Computed values

underdense amorphous InGaZnO4 of density 5.53 g/cm³, Ga atom (bonded to 4 O; 3.41 Å from the defect) at interstitial H (charge -1; as a hydroxyl; nearest metals In at 2.6 Å, Ga at 2.6 Å, Ga at 3.1 Å, In at 3.3 Å and Ga at 3.4 Å)
functional: r2SCAN meta-GGA
remark: such values missed their lab check; a learned potential made the glass; metals trap two of the electrons, and in HSE06 such forms are almost never as stable as charge +1
nuclear quadrupole coupling constant C_Q of ⁷¹Ga: 15.9 MHz
η (EFG): 0.47